1. CuLa<sub>2</sub> (Pnnm): BLYP density of states within about 0.4 eV of the Fermi level 1.731 states/eV per atom
2. ordered NbGa<sub>0.5</sub>Al<sub>1.5</sub> (R-3m): DFT-PBEsol lowest optical phonon at the zone centre (negative if imaginary) 88.82 cm⁻¹
3. CdSr<sub>2</sub>I<sub>6</sub> (C2/m): vdW-DF3-opt1 volume 41.1 Å³/atom
4. Cd4SnGeO8 (C2/m): DFT-HSE06 formation energy -1.33 eV/atom
5. BaSr2Tl3S3Cl3 (Cm): DFT-r2SCAN shortest distance from Sr to its first shell of neighbours 2.945 Å, longest distance from Sr to its first shell of neighbours 2.967 Å
6. ordered Mg<sub>0.25</sub>Hg<sub>0.25</sub>Zn<sub>0.25</sub>Cd<sub>0.25</sub>Te (Cm), (010) in-plane biaxial strain of -3%, no out-of-plane cell relaxation: DD-PBE0 theoretical smallest direct gap 1.457 eV
7. Mo<sub>4</sub>W<sub>2</sub>TaTi (P4/mmm): DFT-PBEsol (remark: without LO-TO splitting) highest zone-center phonon frequency 295 cm-1
8. TiLi<sub>3</sub>KS<sub>4</sub> (P-43m): DFT-PBEsol mean electron effective mass 1.82 m_e
9. Nb<sub>2</sub>ZrC (Cmmm): DFT-r2SCAN volume 16.4 Å³/atom
10. NiZr<sub>2</sub>Si (P2<sub>1</sub>/m): DFT-r2SCAN density 6.395 g/cm³, mean distance to the nearest neighbour 2.524 Å, lattice constant a 5.372 Å, lattice constant b 3.691 Å, lattice constant c 7.541 Å, β of the conventional cell 110.8 °
11. PbSi<sub>7</sub> (R3): DFT-r2SCAN (remark: without LO-TO splitting) highest zone-center phonon frequency 476 cm-1
12. Hf2Ta3Pt (R-3m), on the lattice of Hf2V3Pt: DFT-HSE06 (remark: without LO-TO splitting) highest zone-center phonon frequency 327 cm-1